First-principles data

## cubic CoSi₂ (Fm-3m), free-standing 1.88 nm thick (110) film, thickness of 10 atomic planes
RPBE on rescaled r2SCAN geometries results
DOS at EF: 0.395 states/(eV atom)

## a-InGaZnO₄ (low density, 5.24 g/cc), nearest metal to an H on metal at an O vacancy holding one H (charge +1)
HSE06 on r2SCAN geometries results
remark: such values missed their lab check; a learned potential made the glass; some sites aren't minima in HSE06; some sites include a lasting rearrangement of the glass
site-averaged magnitude of the ⁶⁷Zn NMR quadrupolar coupling C_Q (7 such Zn sites): 19.9 MHz
min abs(C_Q) of ⁶⁷Zn over 7 sites where the atom is Zn: 13.2 MHz
maximum absolute nuclear quadrupole coupling constant C_Q of zinc-67 among 7 sites where that atom is zinc: 31.4 MHz
variability (1 SD) in the magnitude of the ⁶⁷Zn QCC (C_Q) across 7 Zn-occupied sites: 6.1 MHz
mean absolute ⁷¹Ga NQCC (C_Q) across 13 sites where that atom is Ga: 16.1 MHz
lower end of the range of unsigned ⁷¹Ga quadrupole couplings C_Q at 13 such gallium sites: 5.2 MHz

## amorphous In-Ga oxide (In:Ga = 3:1), In atom (bonded to 5 O at 2.06 to 2.27 Å), defect-free, quenched sample 2
r2SCAN with semicore states results
remark: such values missed their lab check, which had only other elements; a learned potential made the glass
C_Q (e²qQ/h) of ¹¹⁵In: -281 MHz

## reaction [RuCl2(CO)3]2(g) + 8 SiHCl3(g) → Ru2Si3(s) + 5 SiCl4(g) + 6 CO(g) + 8 HCl(g)
ωB97M-V with measured sublimation enthalpies and rev-vdW-DF2's formation energy of the solid results
remark: this method missed its lab check
reaction enthalpy at 298 K: 3.54 eV

## gas-phase reaction [AlFCl2]2 → 2 AlFCl2
a collision-limit estimate on CCSD(T)//PBE0-D3(BJ) results
remark: not checked against measurements
log10 of an upper bound on the high-pressure rate constant in s⁻¹ at 200 °C: -1.4
log10 of an upper bound on the high-pressure rate constant in s⁻¹ at 300 °C: 2.3
log10 of an upper bound on the high-pressure rate constant in s⁻¹ at 400 °C: 4.9

## B-Ta₂O₅, B interstitial defect, each chemical potential set to the energy per atom of the pure element
r2SCAN with HSE06 band edges results
remark: a lower state may be missing; not checked against measurements
formation energy with the Fermi level at midgap: -3.35 eV
q minimizing the formation energy E_f(q) at EF = Eg/2 above the VBM: 3 e

## Cl-atom loss on electron ionization of gaseous ReO₂Cl₂ (products: ReO₂Cl⁺ + Cl + 2 e⁻)
B2GP-PLYP-D3(BJ)//ωB97X-D3(BJ) results
remark: not checked against measurements
reaction threshold energy from thermochemistry at 0 K: 12.95 eV

## 4H-SiC, substitutional Cl impurity at the C site neighboring a Si vacancy, 4H polytype, charge +2, spin 3/2, on the hexagonal site of Si and the quasi-cubic site of C, about Cs symmetry, nucleus: Si with 4 C at 1.84 to 1.89 Å, 1.84 Å from the atom with the most spin, mean of 4 alike
DD-PBE0 on HSE06 geometries results
remark: a state with opposed spins is lower; the ground state is unsure
site spin magnetisation (Voronoi-cell integration): 0.011 electrons

## In/h-BN free-standing monolayer with a pentagon-heptagon grain boundary, tilt angle 21.8°, homoelemental B-B bonds (one In atom)
HSE06+rVV10 on r2SCAN+rVV10 geometries results
remark: the same calculation in r2SCAN+rVV10 missed its lab check
Eb at the lowest-energy site, relative to the free atom (positive = bound): 0.73 eV
energy at the penetration transition state, referenced to the free atom: 6.29 eV
energy relative to an adatom on the pristine sheet at its deepest site: -0.43 eV
energy change from an adatom on the pristine sheet to the transition state for crossing the sheet: 6.59 eV

## the reaction EtCpH* → (EtCp)* + H* on Ir(211), EtCpH: 1-ethylcyclopentadiene
harmonic transition-state theory on RPBE//rev-vdW-DF2 results
log10 of the forward rate constant in s⁻¹ at 200 °C: 5.5
log10 of the forward rate constant in s⁻¹ at 300 °C: 6.9
log10 of the forward rate constant in s⁻¹ at 400 °C: 7.8
log10 of the backward rate constant in site⁻¹ s⁻¹ at 300 °C and unit coverages: 3.9
log10 of the reactive sticking probability at 300 °C: 0.0

## a-InGaZnO (In:Ga:Zn = 1:3:6), O atom (bonded to 4 Zn; 2.96 Å from the defect) at an O vacancy holding two H (charge 0; as two H on metals; the missing O was bonded to 1 Ga and 3 Zn; nearest metals Ga at 1.9 Å, Zn at 2.0 Å, Zn at 2.0 Å, Zn at 2.3 Å and Ga at 3.4 Å)
r2SCAN results
remark: not checked against measurements; a learned potential made the glass; with the core hole its sign may differ
initial-state O 1s core-level binding energy shift relative to the O average in the defect-free film: 0.43 eV
initial-state O 1s core-level binding energy shift relative to the same atom in the defect-free structure: -0.25 eV

## an extra Zn atom in amorphous CaMgSi2O6, charge +2, Fermi level at mid-gap, mean over cells' lowest sites
HSE06 on r2SCAN geometries results
remark: not checked against measurements; a learned potential made the glass
solution energy (atomic Zn reference): -1.60 eV

## Hf₀.₅Zr₀.₅O₂ in the polar orthorhombic Pca2_1 structure with Gd replacing 12.5% and Si replacing 6.25% of the cations, charge-balanced by vacancies on 3.12% of the O sites, σ = 0, Hf₁₃Zr₁₃Gd₄Si₂O₆₂ SQS (one configuration), homogeneous P reversal through Pbcm, O anions traversing the metal planes
r2SCAN+rVV10 results
remark: not checked against measurements; a more distorted form of the stress-free polar phase is lower
polarisation switching barrier: 171.7 meV per formula unit
ΔE between final and initial polarization states, E_final − E_initial, with dopants kept on their original sites: 32.0 meV per formula unit
Ps along c (ΔP/2): 71.6 μC/cm²

## Mo, Mo vacancy (V_Mo) diffusion, path: a nearest-neighbour hop
r2SCAN results
migration barrier: 1.41 eV

## an N dangling bond (backed by two Si) near the interface of Si4O5N2 on Si(001), 4.6 Å into the amorphous Si4O5N2 from interface 2, total charge 0, reaction: N-H + H′2 → N-H′ + HH′
r2SCAN+rVV10 results
remark: one path at one site in one model; the reactants have a lower arrangement; not checked against measurements
initial-state energy EIS referenced to the isolated neutral passivated dangling bond and H₂(g): -0.04 eV

## gas-phase reaction Te(iPr)2 + NH3 → Te(iPr)(NH2) + C3H8
transition-state theory on PBE0-D3(BJ) results
remark: not checked against measurements; the barrier from the reactants' complex may be much higher
log10(k′/s⁻¹), with k′ the pseudo-first-order rate constant at 100 Pa co-reactant and 200 °C: -22.8
log10(k′/s⁻¹), with k′ the pseudo-first-order rate constant at 100 Pa co-reactant and 300 °C: -18.3
log10(k′/s⁻¹), with k′ the pseudo-first-order rate constant at 100 Pa co-reactant and 400 °C: -15.2